Task: estimate the r2SCAN+D3(BJ)-ATM result for K2ScTlI6 (R3) (remark: doubtful: it includes the strain energy of another functional's geometry).
Answer: formation energy per atom -1.60 eV atom⁻¹

Task: estimate the r2SCAN meta-GGA result for PbCo2Sc (#225).
Answer: density of states N(E) averaged over approximately EF ± 0.2 eV 0.757 states/eV per atom, average vF 3.070 10⁵ m/s, spin polarization ratio near the Fermi energy -36.99 % and maximum site-projected spin moment 1.118 Bohr magnetons